| Formula | Symmetry | System | Theory | Remark | Result |
|---|---|---|---|---|---|
| In5Ga2N3As4 | R3m | - | DFT (LDA) | - | DOS near E_F (about ±0.4 eV) 0.152 states/eV per atom |
| NiAu3In2 | P-3m1 | - | PET-OMat-S (machine-learned potential) | without LO-TO splitting | ω_max(Γ) 152 1/cm |
| monoclinic SrCu2Sn2 | C2/m, No. 12 | +2% [001] uniaxial strain, lateral dimensions fixed | DFT-HSE06 | - | DOS near E_F (about ±0.2 eV) 0.304 states/eV per atom; energy relative to the unstrained structure 4.073 meV per atom; uniaxial stress (tension positive) 2.807 GPa |
| Mg5AsP7 | Cm | - | r²SCAN+D4 | doubtful | average ε_∞ 10.75; polarization-averaged long-wavelength refractive index 3.279 |
| trigonal VTaCSe2 | P3m1, No. 156 | ε_biax = +1.5% in the (11-20) plane, all other strains zero | HSE06+D3(BJ) | - | lowest ω_opt(Γ) (< 0 if imaginary) 112.9 1/cm |
| monoclinic ordered Ga0.5Al1.5AsBi | Cm, No. 8 | - | DFT-r2SCAN | - | mean atomic volume 27.2 A^3/atom |
| tetragonal K3InBr4 | I4/mmm, No. 139 | under biaxial strain of +2.4% in the (001) plane | DFT-HSE06 | - | calculated bandgap energy 3.26 eV |
| triclinic AuSeO3 | P-1, No. 2 | - | HSE06+D3(BJ) | - | calculated minimum direct energy gap 1.027 eV |
| tetragonal ordered Rb0.5K0.5AgSe | P4mm, No. 99 | - | PBEsol+D3(BJ)-ATM | - | ΔH_f -0.65 eV/atom |
| orthorhombic TiNbRu3Ga | Amm2, No. 38 | uniaxially strained by -1.5% along [001] | HSEsol | - | DOS near E_F (about ±0.2 eV) 0.110 states/eV per atom; energy relative to the unstrained structure 3.431 meV per atom; uniaxial stress (tension positive) -5.192 GPa |
| CsRbSn2F6 | Amm2 | - | DFT-HSE06 | - | calculated bandgap energy 3.70 eV |
| trigonal ordered Cd0.75Zn0.25S | P3m1, No. 156 | - | DFT (LDA) | - | ΔH_f -0.71 eV/atom |
| La2IrCuC | P4/mmm | - | DFT-PBEsol | - | elastic stiffness c33 397.4 GPa; elastic stiffness c44 21.68 GPa; direction-averaged Drude plasma frequency 4.151 eV; basal-plane Drude plasma energy ħω_p 3.889 eV; free-carrier plasma energy in the c direction 4.630 eV; direction-averaged ρλ 17.27 10⁻¹⁶ Ω m² |
| orthorhombic RuCu2Al | Pmmm, No. 47 | - | PET-OMAD-S (machine-learned potential) | - | ΔH_f -0.22 eV/atom |
| monoclinic Y2HfN2 | C2/m, No. 12 | - | rVV10 | - | mean atomic volume 17.0 A^3/atom |
| monoclinic In2TiH6 | C2/m, No. 12 | - | r²SCAN+rVV10 | - | ΔH_f 0.16 eV/atom |
| cubic ordered In0.25Ga0.75As | P-43m, No. 215 | - | DFT-r2SCAN | without LO-TO splitting | ω_max(Γ) 250 1/cm |
| tetragonal Y3PtZn2 | P4/mmm, No. 123 | - | DFT-HSE06 | - | mean atomic volume 22.3 A^3/atom |
| orthorhombic LuAlTa2O8 | Imm2, No. 44 | - | DFT-r2SCAN | - | mean atomic volume 11.6 A^3/atom |
| tetragonal SrMgAl3 | I-4m2, No. 119 | - | DFT-PBEsol | - | K_0 51 GPa |
| tetragonal Au2ZrAl | P4/mmm, No. 123 | - | optB86b-vdW | - | mean atomic volume 17.7 A^3/atom |
| tetragonal Cs2HgTe2 | I4/mmm, No. 139 | - | DFT-HSE06 | - | mean atomic volume 58.3 A^3/atom |
| V2Fe3Al | P4/mmm | - | PBEsol+SOC | - | DOS near E_F (about ±0.2 eV) 0.845 states/eV per atom; highest spin magnetic moment among all atomic sites 0.966 μB; largest absolute orbital contribution to an atom's magnetic moment 0.013 μB |
| wurtzite CdS | P63mc, No. 186 | -2.25% [1-100] uniaxial strain, lateral dimensions fixed | optB86b-vdW | - | lowest ω_opt(Γ) (< 0 if imaginary) 35.22 1/cm |
| tetragonal La2AsO2 | I4/mmm, No. 139 | in the Y2AsO2 lattice | DFT-HSE06 | without LO-TO splitting | ω_max(Γ) 544 1/cm |
| LaNi4Ga | Cmmm | - | DFT-PBEsol | - | ΔH_f -0.45 eV/atom |
| tetragonal MnFeAl2 | P4/mmm, No. 123 | under biaxial strain of +1% in the (100) plane | DFT-PBEsol | - | lowest ω_opt(Γ) (< 0 if imaginary) 210.6 1/cm |
| rhombohedral GaAlSe3 | R32, No. 155 | in the GaAlS3 lattice | rMGGAC | - | calculated bandgap energy 1.86 eV |
| half-Heusler ScPtBi | - | - | DFT-PBEsol | - | mean atomic volume 22.3 A^3/atom |
| α-quartz SiO2 | P3221, No. 154 | under biaxial strain of -1% in the (0001) plane | SCAN+rVV10 | - | energy relative to the unstrained structure 1.062 meV per atom; average in-plane normal stress (+ tensile, − compressive) -1.013 GPa |
| Cd8S2Te3Se3 | P1 | - | HISS | - | mean atomic volume 29.8 A^3/atom |
| rhombohedral CaNi4O8 | R-3m, No. 166 | - | DFT (LDA) | - | net magnetic moment μ 0.13 μB/atom |